Fe8 Pt1 (space group I4/mmm, No. 139), (100) surface plane, 12.8 Å film by PET-OMat-S (machine-learned potential) → specific surface energy 2.44 J m⁻²
rubidium bisulfide (space group Cmcm, No. 63), (100) surface plane, 7.3 Å film by BLYP (remark: doubtful: it includes the strain energy of another functional's geometry) → specific surface energy 0.11 J m⁻²
Hf1 O4 W1 (space group P4/nmm, No. 129), (100) surface plane, 3.5 Å film by DFT (r2SCAN) (remark: doubtful: the cells may differ in a second way, such as a distortion that only some of them made, so their differences needn't come from the stated change) → specific surface energy 1.09 J m⁻²
Mn4 Mo1 V5 (space group P4/mmm, No. 123), (101) surface plane, 11.3 Å film by PET-OMat-S (machine-learned potential) → specific surface energy 3.09 J m⁻²
C2 Cu1 Na1 (space group P4/mmm, No. 123), (110) surface plane, 7.9 Å film by MACE-MPA-0 (machine-learned potential) → specific surface energy 0.38 J m⁻²
Cu1 Hf4 Zn3 (space group P4/mmm, No. 123), (110) surface plane, 6.8 Å film by r2SCAN+D3(BJ) → specific surface energy 2.19 J m⁻²
rock-salt YSb (space group Fm-3m), (001) surface, 18.4 Å film by DFT (r2SCAN) → specific surface energy 0.59 J m⁻²
K2NiF4-type calcium orthosilicate, (001) surface plane, 17.4 Å film by rigid-ion Morse (force field) → specific surface energy 0.98 J m⁻²
Al2 Cu1 Ga1 Hf3 Rh2 (space group Amm2, No. 38), (010) surface plane, 12.4 Å film by hybrid DFT (HSE06) (remark: doubtful: it includes the strain energy of another functional's geometry) → specific surface energy 2.34 J m⁻²
Co5 Cu1 Ti6 (space group Immm, No. 71), (001) surface plane, 6.3 Å film by DFT-PBEsol → specific surface energy 2.07 J m⁻²
In1 Nb3 (space group P4/mmm, No. 123), (110) surface plane, 4.8 Å film by HSE12s (remark: doubtful: it includes the strain energy of another functional's geometry) → specific surface energy 1.89 J m⁻²
Ca1 N1 Ni1 P1 (space group P4/nmm, No. 129), (100) surface plane, 9.0 Å film by DFT-PBEsol → specific surface energy 1.44 J m⁻²